DFT results

* reaction H<sub>3</sub>PO<sub>4</sub> + SiH<sub>3</sub>(OSiH<sub>3</sub>) → P(O)(OH)<sub>2</sub>(OSiH<sub>3</sub>) + SiH<sub>3</sub>(OH) in aqueous solution, 1 molar in pure water, molecules treated as undissociated, explicit solvent omitted: PBE0-D3(BJ)/SMD//B3LYP-D4 (remark: checked against only a few measurements) Gibbs free energy of reaction at 25 °C 8.9 kJ/mol
* the aqueous reaction HF + [Si(OH)3(BH3)]⁻ → SiF(OH)3 + [BH4]⁻, undissociated molecules at 1 mol/L in pure water, no explicit solvent: PBE0-D3(BJ)/SMD//B3LYP-D4 (remark: ωB97M-V favors borates' fluorination far too much, to judge by measurements; the continuum hydrates HF too weakly) Gibbs free energy of reaction at 25 °C -131.3 kJ/mol
* reaction CH<sub>3</sub>C(O)OOH + Si(SiH<sub>3</sub>)<sub>4</sub> → CH<sub>3</sub>COOH + Si(SiH<sub>3</sub>)<sub>3</sub>(OSiH<sub>3</sub>) in aqueous solution, 1 molar in pure water, molecules treated as undissociated, explicit solvent omitted: DLPNO-CCSD(T)/CBS//B3LYP-D4 plus ωB97M-V/SMD solvation (remark: checked against only a few measurements) Gibbs free energy of reaction at 25 °C -472.4 kJ/mol
* the aqueous reaction Si(NH2)3(N(SiH3)2) + H2O2 → Si(NH2)3(OOH) + SiH3(NHSiH3), undissociated molecules at 1 mol/L in pure water, no explicit solvent: ωB97M-V/SMD//B3LYP-D4 (remark: checked against only a few measurements) Gibbs free energy of reaction at 25 °C -25.9 kJ/mol, electronic energy of reaction -9.5 kJ/mol
* aqueous reaction between Si(NH<sub>2</sub>)<sub>3</sub>(N(SiH<sub>3</sub>)<sub>2</sub>) and H<sub>2</sub>O yielding Si(OH)(NH<sub>2</sub>)<sub>3</sub> plus SiH<sub>3</sub>(NHSiH<sub>3</sub>), 1 molar in pure water, molecules treated as undissociated, explicit solvent omitted: r2SCAN-D4/SMD//B3LYP-D4 (remark: checked against only a few measurements) Gibbs free energy of reaction at 25 °C -43.0 kJ/mol
* reaction H<sub>2</sub>O + GeH<sub>2</sub>(OH)(GeH<sub>3</sub>) → GeH<sub>4</sub> + GeH<sub>2</sub>(OH)<sub>2</sub> in aqueous solution, 1 molar in pure water, molecules treated as undissociated, explicit solvent omitted: r2SCAN-D4/SMD//B3LYP-D4 (remark: checked against only a few measurements) Gibbs free energy of reaction at 25 °C -18.2 kJ/mol
* reaction Si(NH<sub>2</sub>)(OSiH<sub>3</sub>)<sub>2</sub>(NHSiH<sub>3</sub>) + H<sub>2</sub>O → SiH<sub>3</sub>(NH<sub>2</sub>) + Si(OH)(NH<sub>2</sub>)(OSiH<sub>3</sub>)<sub>2</sub> in aqueous solution, 1 molar in pure water, molecules treated as undissociated, explicit solvent omitted: ωB97M-V/C-PCM//B3LYP-D4 (remark: checked against only a few measurements) Gibbs free energy of reaction at 25 °C -37.7 kJ/mol
* aqueous reaction H2O + H12N4O2Si4 (SMILES O[Si]1(O)N[SiH2]N[SiH2]N[SiH2]N1) → Si(OH)3(NHSiH2NHSiH2NHSiH2NH2), 1 molar in pure water, molecules treated as undissociated, explicit solvent omitted: r2SCAN-D4/SMD//B3LYP-D4 (remark: checked against only a few measurements) Gibbs free energy of reaction at 25 °C -24.1 kJ/mol
* reaction CH<sub>3</sub>C(O)OOH + SiF(GeH<sub>3</sub>)<sub>3</sub> → CH<sub>3</sub>COOH + SiF(GeH<sub>3</sub>)<sub>2</sub>(OGeH<sub>3</sub>) in aqueous solution, 1 molar in pure water, molecules treated as undissociated, explicit solvent omitted: ωB97M-V/SMD//B3LYP-D4 (remark: checked against only a few measurements) Gibbs free energy of reaction at 25 °C -452.2 kJ/mol, electronic energy of reaction -457.9 kJ/mol
* the aqueous reaction H2SO4 + Si(OH)(OSiH3)3 → H2O + Si(OSiH3)3(OS(O)2(OH)), undissociated molecules at 1 mol/L in pure water, no explicit solvent: LC-ωPBE-D3(BJ)/SMD//B3LYP-D4 (remark: checked against only a few measurements) Gibbs free energy of reaction at 25 °C 14.8 kJ/mol
* reaction HCl + Si(OH)<sub>2</sub>(GeH<sub>3</sub>)<sub>2</sub> → SiCl(OH)<sub>2</sub>(GeH<sub>3</sub>) + GeH<sub>4</sub> in aqueous solution, 1 molar in pure water, molecules treated as undissociated, explicit solvent omitted: ωB97M-V/SMD//B3LYP-D4 (remark: checked against only a few measurements) Gibbs free energy of reaction at 25 °C -105.6 kJ/mol, electronic energy of reaction -103.5 kJ/mol
* reaction H<sub>2</sub>O + Si(OH)<sub>2</sub>(OSiH<sub>3</sub>)(CH<sub>2</sub>SiH<sub>3</sub>) → SiH<sub>3</sub>(OH) + Si(OH)<sub>3</sub>(CH<sub>2</sub>SiH<sub>3</sub>) in aqueous solution, 1 molar in pure water, molecules treated as undissociated, explicit solvent omitted: DLPNO-CCSD(T)/CBS//B3LYP-D4 plus ωB97M-V/SMD solvation (remark: checked against only a few measurements) Gibbs free energy of reaction at 25 °C 8.6 kJ/mol
* the aqueous reaction H3PO4 + Si(OH)2(NHSiH3)2 → SiH3(NH2) + Si(OH)2(NHSiH3)(OP(O)(OH)2), undissociated molecules at 1 mol/L in pure water, no explicit solvent: LC-ωPBE-D3(BJ)/SMD//B3LYP-D4 (remark: checked against only a few measurements) Gibbs free energy of reaction at 25 °C -29.5 kJ/mol
* solution-phase reaction H<sub>2</sub>O<sub>2</sub> + Ga(OH)<sub>2</sub>(OGa(OH)<sub>2</sub>(H<sub>2</sub>O))(H<sub>2</sub>O) → Ga(OH)<sub>2</sub>(OOH)(H<sub>2</sub>O) + Ga(OH)<sub>3</sub>(H<sub>2</sub>O) (H2O solvent), 1 molar in pure water, molecules treated as undissociated, explicit solvent omitted: r2SCAN-D4/SMD//B3LYP-D4 (remark: checked against only a few measurements) Gibbs free energy of reaction at 25 °C 52.2 kJ/mol
* reaction H<sub>3</sub>PO<sub>4</sub> + Si(OH)<sub>3</sub>(OAl(OH)<sub>2</sub>(H<sub>2</sub>O)) → Si(OH)<sub>3</sub>(OP(O)(OH)<sub>2</sub>) + Al(OH)<sub>3</sub>(H<sub>2</sub>O) in aqueous solution, 1 molar in pure water, molecules treated as undissociated, explicit solvent omitted: DLPNO-CCSD(T)/CBS//B3LYP-D4 plus ωB97M-V/SMD solvation (remark: checked against only a few measurements) Gibbs free energy of reaction at 25 °C 23.1 kJ/mol
* aqueous reaction CH3C(O)OOH + H15FSi10 (SMILES F[Si]12[SiH2][SiH]3[SiH2][SiH]([SiH2][SiH]([SiH2]3)[SiH2]1)[SiH2]2) → CH3COOH + H15FOSi10 (SMILES F[Si]12O[SiH2][SiH]3[SiH2][SiH]([SiH2][SiH]([SiH2]3)[SiH2]1)[SiH2]2), 1 molar in pure water, molecules treated as undissociated, explicit solvent omitted: ωB97M-V/SMD//B3LYP-D4 (remark: checked against only a few measurements) Gibbs free energy of reaction at 25 °C -502.9 kJ/mol, electronic energy of reaction -508.7 kJ/mol
* reaction H<sub>2</sub>O + SiH(GeH<sub>3</sub>)<sub>3</sub> → SiH(OH)(GeH<sub>3</sub>)<sub>2</sub> + GeH<sub>4</sub> in aqueous solution, 1 molar in pure water, molecules treated as undissociated, explicit solvent omitted: ωB97M-V/C-PCM//B3LYP-D4 (remark: checked against only a few measurements) Gibbs free energy of reaction at 25 °C -53.7 kJ/mol
* reaction H<sub>2</sub>O<sub>2</sub> + SiH(OSiH<sub>3</sub>)<sub>3</sub> → Si(OOH)(OSiH<sub>3</sub>)<sub>3</sub> + H<sub>2</sub> in aqueous solution, 1 molar in pure water, molecules treated as undissociated, explicit solvent omitted: DLPNO-CCSD(T)/CBS//B3LYP-D4 plus ωB97M-V/SMD solvation (remark: checked against only a few measurements) Gibbs free energy of reaction at 25 °C -61.0 kJ/mol
* the aqueous reaction Si(OH)3(N(CH3)2) + H2O → CH3(NHCH3) + Si(OH)4, undissociated molecules at 1 mol/L in pure water, no explicit solvent: PBE0-D3(BJ)/SMD//B3LYP-D4 (remark: checked against only a few measurements) Gibbs free energy of reaction at 25 °C -60.9 kJ/mol
* transformation of Si(OH)<sub>2</sub>(NH<sub>2</sub>)(OSiH<sub>3</sub>) + H<sub>3</sub>PO<sub>4</sub> into Si(OH)<sub>2</sub>(NH<sub>2</sub>)(OP(O)(OH)<sub>2</sub>) + SiH<sub>3</sub>(OH) with H2O as the solvent, 1 molar in pure water, molecules treated as undissociated, explicit solvent omitted: ωB97M-V/C-PCM//B3LYP-D4 (remark: checked against only a few measurements) Gibbs free energy of reaction at 25 °C 10.0 kJ/mol
* solution-phase process Si(NH₂)₃(NHSi(OH)₃) + H₂O → Si(OH)(NH₂)₃ + Si(OH)₃(NH₂) (solvent: water), undissociated molecules at 1 mol/L in pure water, no explicit solvent: ωB97M-V/SMD//B3LYP-D4 (remark: checked against only a few measurements) Gibbs free energy of reaction at 25 °C -39.5 kJ/mol, electronic energy of reaction -14.7 kJ/mol
* Si(NH<sub>2</sub>)<sub>2</sub>(NHSiH<sub>3</sub>)<sub>2</sub> + H<sub>3</sub>PO<sub>4</sub> → NH<sub>3</sub> + Si(NH<sub>2</sub>)(NHSiH<sub>3</sub>)<sub>2</sub>(OP(O)(OH)<sub>2</sub>) in aqueous solution, 1 molar in pure water, molecules treated as undissociated, explicit solvent omitted: ωB97M-V/C-PCM//B3LYP-D4 (remark: checked against only a few measurements) Gibbs free energy of reaction at 25 °C -63.2 kJ/mol
* aqueous NH<sub>2</sub>OH + Si(OH)<sub>3</sub>(OB(OH)<sub>2</sub>) reaction that gives B(OH)<sub>2</sub>(ONH<sub>2</sub>) + Si(OH)<sub>4</sub>, 1 molar in pure water, molecules treated as undissociated, explicit solvent omitted: r2SCAN-D4/SMD//B3LYP-D4 (remark: checked against only a few measurements) Gibbs free energy of reaction at 25 °C -6.2 kJ/mol
* reaction HCl + Si(OH)<sub>2</sub>(OSiH<sub>3</sub>)<sub>2</sub> → SiH<sub>3</sub>(OH) + SiCl(OH)<sub>2</sub>(OSiH<sub>3</sub>) in aqueous solution, 1 molar in pure water, molecules treated as undissociated, explicit solvent omitted: DLPNO-CCSD(T)/CBS//B3LYP-D4 plus ωB97M-V/SMD solvation (remark: checked against only a few measurements) Gibbs free energy of reaction at 25 °C 20.2 kJ/mol